First-principles data

DFT-PBE run on WGeSi (Cmcm, no. 63), (001) surface plane, 11.5 Å film finished: density of states within about 0.2 eV of the Fermi energy = 0.630 states/eV per atom
DFT-PBEsol run on silver, (0001) thin film, about 7 Å thick finished: work function Φ = 4.50 eV
r2SCAN+rVV10 run on W3MoSe8 (P-6m2, no. 187), I dopant on a Se site (site 1 of 4), 1 in 24 (remark: doubtful: the moment doesn't fit the electron count, so bands are partly filled on this k-mesh) finished: net magnetic moment of the simulation cell (spin only) = 0.612 Bohr magnetons, max. atomic spin moment ms = 0.143 Bohr magnetons
MACE-MPA-0 (machine-learned potential) run on CdGePAs (R3m, no. 160) finished: formation energy per atom = 0.06 eV atom⁻¹